Computed values

HgS3Si in F222, #22; GGA-PBE; theoretical density: 2.73 g/cm^3; formation energy ΔEcp relative to the most competing phases: 45 meV atom⁻¹; cohesive energy (E_coh): 3.21 eV atom⁻¹
HgO5Si2 in Cmm2, #35; r2SCANh; computed minimum vertical gap between the valence and conduction bands: 4.45 eV; theoretical density: 4.67 g/cm^3; formation energy ΔEcp relative to the most competing phases: 148 meV atom⁻¹
As5KTi4 in P-6m2, #187; r²SCAN; average volume per atom: 19.8 Å^3/atom
As3NbNi3Zn2 in Imm2, #44; r²SCAN; average volume per atom: 15.1 Å^3/atom
BaCrO2 in P4/mmm, #123; r2SCAN+U+rVV10; ΔHf: -2.44 eV atom⁻¹
VTcF6 in R-3; r2SCANh; computed electronic band gap: 1.30 eV
F6MnNi2 in P4_2/mnm, #136; GGA-PBEsol; computed minimum vertical gap between the valence and conduction bands: 0.74 eV
AgNa3O2 in R-3c, #167; r2SCAN+rVV10; ΔHf: -1.07 eV atom⁻¹
BaCa2O6 in P6_3/mcm, #193; DD-r2SCANH with spin-orbit coupling; bandgap difference (lowest direct − fundamental, DD-r2SCANH): 0.00 eV
BaKLu3O6 in C2, #5; HSE; computed electronic band gap: 5.30 eV
Br6HfRb2 in Fm-3m, #225; GGA-PBE; average volume per atom: 36.8 Å^3/atom
FOSb in Pmn2_1, #31; GGA-PBE; theoretical density: 5.11 g/cm^3; cohesive energy (E_coh): 4.03 eV atom⁻¹
Eu4O10Ti3 in I4/mmm, #139; r²SCAN; theoretical density: 7.15 g/cm^3; formation energy ΔEcp relative to the most competing phases: 5 meV atom⁻¹; cohesive energy (E_coh): 6.43 eV atom⁻¹; DOS at the Fermi level: 0.40 per eV per atom
F6K2MoNa in Fm-3m, #225; r2SCAN+U (remark: the magnetic order is undecided); magnetic moment: 0.30 μ_B/atom
Co5Ga3Ti3 in P3m1, #156; GGA-PBE; magnetic moment: 0.00 μ_B/atom
C2CoY in Cc, #9; r²SCAN; ΔHf: -0.39 eV atom⁻¹